Calculated properties

Crystal, Space group, Case, Method, Remark, Result
Nb2CN, P4/mmm, ε_biax = +1% in the (001) plane, SCAN, doubtful, strain energy 4.597 meV per atom
LaYGeI2, R3m, ε_biax = +2% in the (0001) plane, PBE+D3(BJ), -, strain energy 5.906 meV per atom; mean in-plane normal stress in the tension-positive convention 1.386 GPa
V2NbTa2C5, Immm, uniaxial [010] strain of -1.2%, MACE-MPA-0 (machine-learned potential), -, strain energy 2.970 meV per atom; uniaxial tensile stress (negative in compression) -7.707 GPa
FePdNiPt, P4/mmm, ε_biax = -2.4% in the (001) plane, EAM (force field), -, strain energy 7.925 meV per atom; mean in-plane normal stress in the tension-positive convention -4.293 GPa
KPtS6I, P312, +1.5% biaxial strain in the (10-10) plane, MACE-MPA-0 (machine-learned potential), -, strain energy 1.117 meV per atom; mean in-plane normal stress in the tension-positive convention 0.391 GPa
Li5AgO2S, P4/mmm, +0.75% uniaxial strain along [100], MACE-MPA-0 (machine-learned potential), -, strain energy 0.192 meV per atom; uniaxial tensile stress (negative in compression) 0.588 GPa
KNa3In2Al2, P-4m2, uniaxial [110] strain of +1%, MACE-MPA-0 (machine-learned potential), -, strain energy 0.168 meV per atom; uniaxial tensile stress (negative in compression) 0.209 GPa
Ta2Nb2CuAgAl10, I4/mmm, ε_biax = +1% in the (001) plane, DFT-PBE, -, strain energy 2.301 meV per atom; mean in-plane normal stress in the tension-positive convention 2.453 GPa
Cs4Au6S5, P31m, -0.5% uniaxial strain along [11-20], PET-OMat-S+D3(BJ) (machine-learned potential), -, strain energy 0.003 meV per atom; uniaxial tensile stress (negative in compression) -0.048 GPa
Ge9Si, R3m, ε_biax = -0.5% in the (0001) plane, DFT-PBEsol, -, strain energy 0.693 meV per atom; mean in-plane normal stress in the tension-positive convention -0.871 GPa
Ga2AlAs3, I-4m2, +1% biaxial strain in the (001) plane, DFT-r2SCAN, -, strain energy 1.732 meV per atom; mean in-plane normal stress in the tension-positive convention 1.193 GPa
pre-perovskite lead titanate, -, ε_biax = +1.5% in the (001) plane, PET-OMat-S (machine-learned potential), -, strain energy 1.327 meV per atom; mean in-plane normal stress in the tension-positive convention 0.920 GPa
Al2PSb, P3m1, uniaxial [11-20] strain of -3%, PBE+D4, -, strain energy 7.268 meV per atom; uniaxial tensile stress (negative in compression) -3.237 GPa
Sr2Cu3O4Br2, I4/mmm, uniaxial [001] strain of +0.5%, SevenNet-l3i5 (machine-learned potential), -, strain energy 0.050 meV per atom; uniaxial tensile stress (negative in compression) 0.164 GPa
La2O3 (lanthanum oxide), P-3m1, ε_biax = -2.4% in the (10-10) plane, r2SCAN+D4, -, strain energy 7.868 meV per atom; mean in-plane normal stress in the tension-positive convention -3.316 GPa
Hf2ZrTiO8, P-42m, ε_biax = +0.75% in the (001) plane, PET-OMat-S (machine-learned potential), -, strain energy 1.604 meV per atom; mean in-plane normal stress in the tension-positive convention 3.050 GPa
MgCd3Te4, Cm, ε_biax = +2.4% in the (010) plane, PET-OMat-S (machine-learned potential), -, strain energy 6.938 meV per atom; mean in-plane normal stress in the tension-positive convention 1.295 GPa
alpha-quartz silica, P3_121, "+1.5% biaxial strain parallel to (0001), zero out-of-plane strain", non-SCC DFTB (tight binding), -, strain energy 1.277 meV per atom; mean in-plane normal stress in the tension-positive convention 1.075 GPa
SnZrSe2Te2, -, "sheet, +2.4% biaxial strain in its plane", PET-OMAD-S (machine-learned potential), -, strain energy 8.672 meV per atom; mean normal membrane stress (tension positive) 1.246 N/m
Al2PAs, P-4m2, -1.2% biaxial strain in the (001) plane, DFT-PBE, -, strain energy 2.426 meV per atom; mean in-plane normal stress in the tension-positive convention -1.466 GPa
Cu2GaAlO4, P-3m1, ε_biax = +2.4% in the (10-10) plane, LDA+U, -, strain energy 16.24 meV per atom; mean in-plane normal stress in the tension-positive convention 10.21 GPa
GaAl2P2As, Imm2, +3% shear strain between [001] and [100], DFT-PBE, -, strain energy 3.601 meV per atom; shear stress 1.760 GPa
NdFeNi4, P-6m2, uniaxial [0001] strain of -2.4%, MACE-MPA-0 (machine-learned potential), -, strain energy 5.128 meV per atom; uniaxial tensile stress (negative in compression) -4.743 GPa
ZnS (zinc sulfide), P3m1, ε_biax = +1.2% in the (0001) plane, PET-OMat-S (machine-learned potential), -, strain energy 2.633 meV per atom; mean in-plane normal stress in the tension-positive convention 1.717 GPa
HfZrN2, Pmmn, -1% biaxial strain in the (001) plane, SevenNet-0 (machine-learned potential), -, strain energy 3.303 meV per atom; mean in-plane normal stress in the tension-positive convention -4.492 GPa
HgBa2CuO4, P4/mmm, uniaxial [100] strain of +0.5%, MACE-MPA-0 (machine-learned potential), -, strain energy 0.151 meV per atom; uniaxial tensile stress (negative in compression) 0.517 GPa
Ga3AlN4, Pm, "-3% biaxial strain parallel to (001), zero out-of-plane strain", PET-OMAD-S (machine-learned potential), -, strain energy 29.66 meV per atom; mean in-plane normal stress in the tension-positive convention -15.09 GPa
Al6As2PSb3, Cm, under +0.75% shear between [100] and [010], PET-OMat-S (machine-learned potential), -, strain energy 0.142 meV per atom; shear stress 0.246 GPa
lacunar spinel Mo4AlS8, F-43m, ε_biax = -0.75% in the (001) plane, MACE-MPA-0 (machine-learned potential), -, strain energy 0.966 meV per atom; mean in-plane normal stress in the tension-positive convention -1.142 GPa
Ge2SeTe, Cm, uniaxial [010] strain of +1.5%, DFT-r2SCAN, -, strain energy 1.198 meV per atom; uniaxial tensile stress (negative in compression) 0.986 GPa
Sc5Al3N8, R-3m, "uniaxial ε_[1-100] = -4.5%, ε_⊥ = 0", DFT-r2SCAN, -, strain energy 33.33 meV per atom; uniaxial tensile stress (negative in compression) -23.64 GPa
Ga2NP, P-4m2, uniaxial [100] strain of -3.6%, PET-MAD-S 1.6 (machine-learned potential), -, strain energy 11.91 meV per atom; uniaxial tensile stress (negative in compression) -6.648 GPa